{"compound": "Ta2V2CN", "space_group": "Imm2, No. 44", "method": "BEEF-vdW", "remark": "doubtful: it includes the strain energy of another functional's geometry", "ΔEf [eV atom⁻¹]": -0.5}
{"compound": "Na3Cd2Cl7", "space_group": "I4/mmm, No. 139", "method": "r²SCAN", "lowest optical-branch frequency at the BZ center (negative for an imaginary mode) [1/cm]": -93.53, "mean electronic dielectric constant ε∞": 2.765, "direction-averaged n(0)": 1.663, "refractive index difference ne − no": -0.013}
{"compound": "FePt2Pd", "space_group": "P4/mmm, No. 123", "method": "GGA-PBEsol", "remark": "not the ground state", "ΔEf [eV atom⁻¹]": -0.2}
{"compound": "zinc tantalate", "space_group": "Imm2, No. 44", "method": "GGA-PBEsol", "remark": "without LO-TO splitting", "top zone-centre optical mode [1/cm]": 920}
{"compound": "Sc2AlN3", "space_group": "Pmmm, No. 47", "method": "r²SCAN", "remark": "without LO-TO splitting", "top zone-centre optical mode [1/cm]": 753}
{"compound": "In2O3", "space_group": "Pbcn", "system": "+1.5% uniaxial strain along [010], other dimensions held", "expt.": "unstrained In2O3 (cubic, Ia-3): band gap = 2.8 eV (direct)", "method": "DFT-LDA", "computed Eg^dir [eV]": 0.732}
{"compound": "Pb4HgS3Se2", "space_group": "R3m, No. 160", "method": "r²SCAN", "remark": "doubtful", "average electron effective mass [mₑ]": 0.23}
{"compound": "LaPtC2", "space_group": "Amm2, No. 38", "method": "BEEF-vdW", "near-Fermi-level density of states (DOS, window half-width ≈ 0.2 eV) [states/eV per atom]": 0.397, "average Fermi velocity [10⁵ m/s]": 3.292, "direction-averaged Drude plasma frequency [eV]": 2.911, "ρ0λ averaged over transport directions [10⁻¹⁶ Ω m²]": 20.94}
{"compound": "InGa6As4Sb3", "space_group": "Cm", "method": "MACE-MPA-0 (machine-learned potential)", "Voigt–Reuss–Hill shear modulus [GPa]": 25.21, "Young's modulus (Voigt–Reuss–Hill average) [GPa]": 64.57, "Poisson's ratio from the Hill-averaged bulk and shear moduli": 0.281, "empirical Vickers hardness estimate [GPa]": 3.807, "longitudinal wave speed cL in a polycrystal [km/s]": 3.968, "transverse sound velocity vt of the polycrystalline aggregate [km/s]": 2.192}
{"compound": "HfAu3S4", "space_group": "P-43m", "method": "vdW-DF2", "remark": "without LO-TO splitting", "top zone-centre optical mode [1/cm]": 308}
{"compound": "MgLiCuSnS4", "space_group": "I-4, No. 82", "system": "(001) plane strained biaxially by +2%", "method": "HSE", "computed Eg^dir [eV]": 2.190, "ΔE vs. the undeformed cell [meV per atom]": 3.347, "mean biaxial stress (tension positive) [GPa]": 1.227}
{"compound": "AuScS2", "space_group": "R-3m", "method": "DFT-LDA", "lowest optical-branch frequency at the BZ center (negative for an imaginary mode) [1/cm]": 70.64}
{"compound": "TlCdBiCl6", "space_group": "P312, No. 149", "method": "GGA-PBEsol", "remark": "without LO-TO splitting", "top zone-centre optical mode [1/cm]": 245}
{"compound": "Na2Li2PtO4", "space_group": "C2/m, No. 12", "method": "GGA-PBEsol", "θD from elastic constants [K]": 396.4}
{"compound": "ordered InTe0.5Se0.5", "space_group": "P1, No. 1", "method": "PET-OMAD-S+D3(BJ) (machine-learned potential)", "remark": "doubtful: it relaxed to a cell whose proportions differ from the given one's by over 8%", "highest zone-center phonon frequency of the computed cell [1/cm]": 204.2}
{"compound": "NaCaLuH6", "space_group": "P-6, No. 174", "system": "(0001) in-plane biaxial strain of -1.5%, no out-of-plane cell relaxation", "method": "r²SCAN", "computed Eg^dir [eV]": 4.116}